formula & case & theory & remark & result \\
\hline
polar orthorhombic (Pca21) ZrO$_2$ with Ga on 6.25% of the cation sites and compensating vacancies on 1.56% of the O sites & clamped to the polar phase's (111) plane at -1% biaxial strain, in its own lowest orientation, one quasi-random Zr30Ga2O63 cell & r²SCAN+rVV10 & the best-oriented polar phase is strongly distorted & CN_eff(Ga) 4.3; average bond length of Ga 1.908 Å; CN_eff(Zr) 6.5; average bond length of Zr 2.133 Å; CN_eff(O) 3.2; average bond length of O 2.119 Å \\
B1-phase GaN with Be occupying 4.17% and Zr occupying 4.17% of cation sites & stress-free, one quasi-random Ga44Be2Zr2N48 cell & r²SCAN+rVV10 & - & CN_eff(Ga) 5.9; average bond length of Ga 2.105 Å; CN_eff(Zr) 5.9; average bond length of Zr 2.181 Å; CN_eff(Be) 3.0; average bond length of Be 1.713 Å \\
calcium- and germanium-codoped wurtzite GaN, with 4.17% and 4.17% of cation sites occupied, respectively & stress-free, one quasi-random Ga44Ca2Ge2N48 cell & r²SCAN+rVV10 & - & CN_eff(Ga) 4.0; average bond length of Ga 1.946 Å; CN_eff(Ca) 4.0; average bond length of Ca 2.231 Å; CN_eff(Ge) 4.0; average bond length of Ge 1.879 Å \\